Calculated properties

compound & case & theory & remark & binding energy E$_b$ of the germanium 3d5/2 level with respect to the vacuum level of the surface without adsorbates (calibrated to one measured line) [eV] & E$_B$(Ge 3d5/2) − E$_B$(substrate Ge 3d5/2) [eV] \\
\hline
Si0.5Ge0.5(100)-(2×1), with one H on each dimer atom & surface Ge atom (bonded to H, Si and Ge, and to Al of the adsorbate; 0.2 Å above the adsorbate-free surface's top heavy atom) beside reacted AlMe3 (split into C2H6Al (on Ge) and CH3 (on Si)), coverage 0.82 per nm² & HSE06 ΔSCF on r2SCAN+rVV10 geometries & its lab check passed, but had no case like this; one random arrangement of the alloy; a 3p hole stands in for the 3d one; other products may be lower & 33.52 & -0.17 \\
clean (100) surface of germanium with p(2×2) ordering of buckled dimers & surface Ge atom (bonded to 3 Ge, and to O of the adsorbate; 0.6 Å below the adsorbate-free surface's top heavy atom) beside intact adsorbed acetylacetone (enol), coverage 0.78 × 10¹⁴ cm⁻² & HSE06 ΔSCF on r2SCAN+rVV10 geometries & a 3p hole stands in for the 3d one & 34.21 & 0.38 \\